DFT results

Calculations on a Ga atom (bonded to 4 O at 1.85 to 1.88 Å) (the higher in coupling of 2 such) in amorphous InGaZnO4 with a low mass density of 4.75 g cm⁻³ (pristine structure from quench run 6) with r2SCAN (remark: such values missed their lab check; a learned potential made the glass) yield a quadrupole interaction constant C_Q of the ⁷¹Ga nucleus of 19.7 MHz and an electric field gradient asymmetry parameter of 0.58.
Calculations on a Ga atom (bonded to 6 O; to 5 O without the defect; 3.37 Å from the defect) at interstitial H (charge -1; as H on metal; nearest metals Zn at 1.7 Å, Ga at 1.9 Å, Ga at 2.5 Å, Ga at 2.8 Å and Zn at 3.1 Å) in non-crystalline In–Ga–Zn oxide with [In]:[Ga]:[Zn] = 1:2:1 with r2SCAN (remark: such values missed their lab check; a learned potential made the glass; usually not the lowest form at this charge; includes a lasting rearrangement of the glass) yield a quadrupole interaction constant C_Q of the ⁷¹Ga nucleus of -7.7 MHz and an electric field gradient asymmetry parameter of 0.43.
Calculations on a Ga atom (with a share of the trapped electrons; neighbours O at 1.88, 1.92 and 2.00 Å; nearest metal Ga at 2.41 Å; 2.68 Å from the defect) at interstitial H (charge -1; as a hydroxyl; nearest metals Ga at 2.4 Å, Ga at 2.5 Å, Zn at 2.5 Å, Ga at 2.7 Å and Ga at 2.9 Å) in Ga-Zn-O in the amorphous phase (Ga:Zn at. ratio 1:1) with HSE06 on r2SCAN geometries (remark: such values missed their lab check; a learned potential made the glass; metals trap two of the electrons, and in HSE06 such forms are almost never as stable as charge +1; includes a lasting rearrangement of the glass) yield a quadrupole interaction constant C_Q of the ⁷¹Ga nucleus of -27.2 MHz and an electric field gradient asymmetry parameter of 0.68.
With HSE06 on r2SCAN geometries, we obtain for a Ga atom (bonded to 5 O at 1.88 to 2.04 Å) (the higher in coupling of 2 such) in In-Ga-O in the amorphous phase (In:Ga at. ratio 1:1) (pristine structure from quench run 3) (remark: such values missed their lab check; a learned potential made the glass) a quadrupole interaction constant C_Q of the ⁷¹Ga nucleus of 15.0 MHz.
With HSE06 on r2SCAN geometries, we obtain for a Ga atom (bonded to 6 O; 3.93 Å from the defect) at interstitial H (charge -1; as a hydroxyl; nearest metals Ga at 2.5 Å, In at 2.6 Å, Ga at 2.6 Å, In at 2.8 Å and Ga at 2.9 Å) in In-Ga-O in the amorphous phase (In:Ga at. ratio 1:2) (remark: such values missed their lab check; a learned potential made the glass; metals trap two of the electrons, and in HSE06 such forms are almost never as stable as charge +1; includes a lasting rearrangement of the glass) a quadrupole interaction constant C_Q of the ⁷¹Ga nucleus of 9.3 MHz.
Calculations on a Ga atom (bonded to 5 O at 1.87 to 2.09 Å) in non-crystalline In–Ga–Zn oxide with [In]:[Ga]:[Zn] = 1:1:4 (pristine structure from quench run 1) with LAK on r2SCAN geometries (remark: such values missed their lab check; a learned potential made the glass) yield a quadrupole interaction constant C_Q of the ⁷¹Ga nucleus of 21.7 MHz.
With r2SCAN, we obtain for a Ga atom (bonded to 4 O at 1.82 to 1.88 Å) (the lower in coupling of 2 such) in amorphous Ga-Zn oxide (Ga:Zn = 5:1) (defect-free, quenched sample 1) (remark: such values missed their lab check; a learned potential made the glass) a quadrupole interaction constant C_Q of the ⁷¹Ga nucleus of 11.4 MHz and an electric field gradient asymmetry parameter of 0.67.
With LAK on r2SCAN geometries, we obtain for a Ga atom (bonded to 4 O at 1.82 to 1.90 Å) in am-Ga2O3 (pristine structure from quench run 2) (remark: such values missed their lab check; a learned potential made the glass; the sign means little, as η is near 1) a quadrupole interaction constant C_Q of the ⁷¹Ga nucleus of -8.9 MHz.
Calculations on a Ga atom (bonded to 5 O at 1.83 to 2.27 Å) in non-crystalline In–Ga–Zn oxide with [In]:[Ga]:[Zn] = 3:1:1 (pristine structure from quench run 1) with r2SCAN (remark: such values missed their lab check; a learned potential made the glass) yield a quadrupole interaction constant C_Q of the ⁷¹Ga nucleus of 24.3 MHz and an electric field gradient asymmetry parameter of 0.84.
With r2SCAN, we obtain for a Ga atom (with a share of the trapped electrons; neighbours O at 1.88, 1.89 and 1.90 Å; nearest metal Ga at 2.48 Å; 1.66 Å from the defect) at an O vacancy holding one H (charge -1; as H on metal; the missing O was bonded to 1 In and 2 Ga; nearest metals Ga at 1.5 Å, Ga at 1.7 Å, In at 2.7 Å, Zn at 3.1 Å and In at 3.5 Å) in non-crystalline In–Ga–Zn oxide with [In]:[Ga]:[Zn] = 1:3:2 (remark: such values missed their lab check; a learned potential made the glass; metals trap two of the electrons, and in HSE06 such forms are almost never as stable as charge +1) a quadrupole interaction constant C_Q of the ⁷¹Ga nucleus of -19.8 MHz and an electric field gradient asymmetry parameter of 0.28.
With r2SCAN with semicore states, we obtain for a Ga atom (bonded to 5 O at 1.84 to 2.00 Å) in amorphous In-Ga-Zn oxide (In:Ga:Zn = 1:4:1) (defect-free, quenched sample 2) (remark: such values missed their lab check; a learned potential made the glass) a quadrupole interaction constant C_Q of the ⁷¹Ga nucleus of 16.5 MHz.
Calculations on a Ga atom (bonded to 4 O; 3.71 Å from the defect) at interstitial H (charge -1; as H on metal; nearest metals In at 1.7 Å, Ga at 2.5 Å, Ga at 2.6 Å, Ga at 3.3 Å and Ga at 3.3 Å) in non-crystalline In–Ga–Zn oxide with [In]:[Ga]:[Zn] = 2:2:1 with r2SCAN (remark: such values missed their lab check; a learned potential made the glass; the structure isn't a minimum in HSE06; usually not the lowest form at this charge) yield a quadrupole interaction constant C_Q of the ⁷¹Ga nucleus of -21.2 MHz and an electric field gradient asymmetry parameter of 0.15.